With r2SCAN, we obtain for Cr₄Ga (space group I4/m, No. 87) a nearest neighbours (Cr–Cr) of 2.56 Å and a nearest neighbours (Cr–Ga) of 2.62 Å.
With r2SCAN, we obtain for Ag₂F₅ (space group C2/c, No. 15) a nearest neighbours (Ag–F) of 1.96 Å.
With r2SCAN, we obtain for MnCo₂ (space group Fd3̄m, No. 227) a nearest neighbours (Co–Co) of 2.35 Å and a nearest neighbours (Mn–Co) of 2.76 Å.
With r2SCAN+U+rVV10, we obtain for KAgCo2Cl6 (space group C2/c) a nearest neighbours (Co–Cl) of 2.24 Å, a nearest neighbours (Ag–Cl) of 2.69 Å and a nearest neighbours (K–Cl) of 3.11 Å.
Calculations on TiFeNiAl (space group F4̄3m, No. 216) with r2SCAN yield a nearest neighbours (Fe–Al) of 2.53 Å, a nearest neighbours (Ti–Fe) of 2.53 Å and a nearest neighbours (Ti–Ni) of 2.53 Å.
Calculations on SrAg₂GeF₈ (space group P2/m, No. 10) with r2SCAN yield a nearest neighbours (Ge–F) of 1.79 Å, a nearest neighbours (Ag–F) of 2.36 Å and a nearest neighbours (Sr–F) of 2.44 Å.
With r2SCAN, we obtain for Ho2InGe2 (space group P4/mbm) a nearest neighbours (Ge–Ge) of 2.51 Å, a nearest neighbours (In–Ge) of 2.91 Å and a nearest neighbours (Ho–Ge) of 2.94 Å.
With r2SCAN, we obtain for MnCr₂Se₃S (space group Cm, No. 8) a nearest neighbours (Cr–S) of 2.40 Å, a nearest neighbours (Mn–S) of 2.48 Å and a nearest neighbours (Cr–Se) of 2.50 Å.
With r2SCAN, we obtain for Y10Ge3Si3 (space group P-62m) a nearest neighbours (Y–Si) of 2.91 Å and a nearest neighbours (Y–Ge) of 2.92 Å.
With r2SCAN, we obtain for Ac₄CuO₇ (space group C2/m, No. 12) a nearest neighbours (Cu–O) of 1.90 Å and a nearest neighbours (Ac–O) of 2.36 Å.
With r2SCAN+U, we obtain for Li3CoGa3O8 (space group R-3m) a nearest neighbours (Co–O) of 1.89 Å, a nearest neighbours (Ga–O) of 1.98 Å and a nearest neighbours (Li–O) of 2.13 Å.
With r2SCAN+U, we obtain for Ag₂Cu₃F₈ (space group P1̄, No. 2) a nearest neighbours (Cu–F) of 1.87 Å and a nearest neighbours (Ag–F) of 2.38 Å.
With r2SCAN, we obtain for RhPt₃Sb₄ (space group P2/m, No. 10) a nearest neighbours (Rh–Sb) of 2.72 Å, a nearest neighbours (Pt–Sb) of 2.74 Å and a nearest neighbours (Pt–Pt) of 2.77 Å.
Calculations on Ti₂MoTc₃ (space group P4/mmm, No. 123) with r2SCAN yield a nearest neighbours (Ti–Tc) of 2.66 Å and a nearest neighbours (Mo–Tc) of 2.67 Å.
With r2SCAN, we obtain for NaRhTeO6 (space group P-31c) a nearest neighbours (Te–O) of 1.94 Å, a nearest neighbours (Rh–O) of 1.96 Å and a nearest neighbours (Na–O) of 2.42 Å.
With r2SCAN, we obtain for Zr₄IrPt (space group P4/mcc, No. 124) a nearest neighbours (Pt–Pt) of 2.80 Å and a nearest neighbours (Zr–Ir) of 2.80 Å.
With r2SCAN, we obtain for K₄RaH₆ (space group Cmcm, No. 63) a nearest neighbours (K–H) of 2.60 Å and a nearest neighbours (Ra–H) of 2.70 Å.
Calculations on NaHgAlCl₆ (space group C2, No. 5) with r2SCAN+rVV10 yield a nearest neighbours (Al–Cl) of 2.14 Å, a nearest neighbours (Hg–Cl) of 2.29 Å and a nearest neighbours (Na–Cl) of 2.70 Å.
With r2SCAN, we obtain for ZrPt2Au (space group I4/mmm) a nearest neighbours (Pt–Au) of 2.88 Å and a nearest neighbours (Zr–Pt) of 2.88 Å.
With r2SCAN+rVV10, we obtain for monoclinic KPb₂Br₅ a nearest neighbours (Pb–Br) of 2.97 Å and a nearest neighbours (K–Br) of 3.33 Å.
Calculations on BaAg₂Al₂ (space group I4/mmm, No. 139) with r2SCAN yield a nearest neighbours (Ag–Al) of 2.65 Å and a nearest neighbours (Ba–Ag) of 3.53 Å.
With r2SCAN+U, we obtain for ZnNiVO₄ (space group Imma, No. 74) a nearest neighbours (V–O) of 1.87 Å, a nearest neighbours (Zn–O) of 1.96 Å and a nearest neighbours (Ni–O) of 2.05 Å.
With r2SCAN, we obtain for Li₂GeS₃ (space group Cmc2₁, No. 36) a nearest neighbours (Ge–S) of 2.16 Å and a nearest neighbours (Li–S) of 2.41 Å.
Calculations on Cs5LiAs2 (space group P63/mmc) with r2SCAN+rVV10 yield a nearest neighbours (Li–As) of 2.44 Å, a nearest neighbours (Cs–As) of 3.61 Å and a nearest neighbours (Cs–Li) of 3.61 Å.
Calculations on La₇Nb₃W₄O₃₀ (space group P1̄, No. 2) with r2SCAN yield a nearest neighbours (W–O) of 1.79 Å, a nearest neighbours (Nb–O) of 1.85 Å and a nearest neighbours (La–O) of 2.40 Å.
Calculations on RaCeN2 (space group P63/mmc) with r2SCAN yield a nearest neighbours (Ce–N) of 2.46 Å and a nearest neighbours (Ra–N) of 2.95 Å.
With r2SCAN, we obtain for Zr5Rh4Cu (space group P4/mmm) a nearest neighbours (Zr–Rh) of 2.82 Å and a nearest neighbours (Zr–Cu) of 2.83 Å.
With r2SCAN+U, we obtain for Y₃Ga₃V₂O₁₂ (space group C2/c, No. 15) a nearest neighbours (Ga–O) of 1.84 Å, a nearest neighbours (V–O) of 2.01 Å and a nearest neighbours (Y–O) of 2.33 Å.
With r2SCAN, we obtain for LaVB₄ (space group P6/mmm, No. 191) a nearest neighbours (B–B) of 1.78 Å, a nearest neighbours (V–B) of 2.33 Å and a nearest neighbours (La–B) of 2.91 Å.
With r2SCAN, we obtain for Ba₇Sc(BO₃)₆ (space group R3̄, No. 148) a nearest neighbours (B–O) of 1.37 Å, a nearest neighbours (Sc–O) of 2.12 Å and a nearest neighbours (Ba–O) of 2.63 Å.
With r2SCAN, we obtain for BaSrMgIn (space group F-43m) a nearest neighbours (Ba–In) of 3.64 Å, a nearest neighbours (Ba–Mg) of 3.64 Å and a nearest neighbours (Sr–Mg) of 3.64 Å.
Calculations on BaNiGa (space group C2/m, No. 12) with r2SCAN+rVV10 yield a nearest neighbours (Ni–Ga) of 2.40 Å and a nearest neighbours (Ba–Ni) of 3.00 Å.